When the gas-phase reaction Mo(MeCp)(CO)2(NO) → Mo(MeCp)(CO)2 + NO is calculated with a collision-limit estimate on r2SCAN-D4//PBE0-D3(BJ) (remark: not checked against measurements; a ground state's spin is unsure), the maximum possible log10 k∞ at 200 °C, k∞ in s⁻¹ is -21.8, the maximum possible log10 k∞ at 300 °C, k∞ in s⁻¹ is -14.6 and the maximum possible log10 k∞ at 400 °C, k∞ in s⁻¹ is -9.6.
When the gas-phase reaction In(hmds)3 → In(hmds)2 + hmds (hmds: bis(trimethylsilyl)amido) is calculated with a collision-limit estimate on ωB97M-V//PBE0-D3(BJ) (remark: not checked against measurements), the maximum possible log10 k∞ at 200 °C, k∞ in s⁻¹ is -15.6, the maximum possible log10 k∞ at 300 °C, k∞ in s⁻¹ is -8.7 and the maximum possible log10 k∞ at 400 °C, k∞ in s⁻¹ is -3.9.
We ran a collision-limit estimate on r2SCAN-D4//PBE0-D3(BJ) on the gas-phase reaction Zr(OMe)3(OEt) → Zr(OMe)3 + OEt (remark: not checked against measurements) and found that its maximum possible log10 k∞ at 200 °C, k∞ in s⁻¹ is -28.9, its maximum possible log10 k∞ at 300 °C, k∞ in s⁻¹ is -20.3 and its maximum possible log10 k∞ at 400 °C, k∞ in s⁻¹ is -14.2.
When the gas-phase reaction IrCp(C2H4)2 → IrCp(C2H4) + C2H4 is calculated with a collision-limit estimate on ωB97M(2)//PBE0-D3(BJ) (remark: not checked against measurements), the maximum possible log10 k∞ at 200 °C, k∞ in s⁻¹ is -5.0, the maximum possible log10 k∞ at 300 °C, k∞ in s⁻¹ is -0.9 and the maximum possible log10 k∞ at 400 °C, k∞ in s⁻¹ is 2.0.
When the gas-phase reaction [GaCl2(OH)]2 → 2 GaCl2(OH) is calculated with a collision-limit estimate on CCSD(T)//PBE0-D3(BJ) (remark: not checked against measurements), the maximum possible log10 k∞ at 200 °C, k∞ in s⁻¹ is -2.3, the maximum possible log10 k∞ at 300 °C, k∞ in s⁻¹ is 1.7 and the maximum possible log10 k∞ at 400 °C, k∞ in s⁻¹ is 4.4.
When the gas-phase reaction TaMe2 → TaMe + Me is calculated with a collision-limit estimate on r2SCAN-D4//PBE0-D3(BJ) (remark: not checked against measurements; a ground state's spin is unsure), the maximum possible log10 k∞ at 200 °C, k∞ in s⁻¹ is -16.7, the maximum possible log10 k∞ at 300 °C, k∞ in s⁻¹ is -10.8 and the maximum possible log10 k∞ at 400 °C, k∞ in s⁻¹ is -6.7.
When the gas-phase reaction InMe2(OiPr) → InMe(OiPr) + Me is calculated with a collision-limit estimate on PBE0-D3(BJ) (remark: not checked against measurements), the maximum possible log10 k∞ at 200 °C, k∞ in s⁻¹ is -9.7, the maximum possible log10 k∞ at 300 °C, k∞ in s⁻¹ is -4.9 and the maximum possible log10 k∞ at 400 °C, k∞ in s⁻¹ is -1.6.
We ran a collision-limit estimate on ωB97M-V//PBE0-D3(BJ) on the gas-phase reaction AlMeCl2(NH3) → AlMeCl2 + NH3 (remark: not checked against measurements) and found that its maximum possible log10 k∞ at 200 °C, k∞ in s⁻¹ is 2.7, its maximum possible log10 k∞ at 300 °C, k∞ in s⁻¹ is 5.2 and its maximum possible log10 k∞ at 400 °C, k∞ in s⁻¹ is 6.9.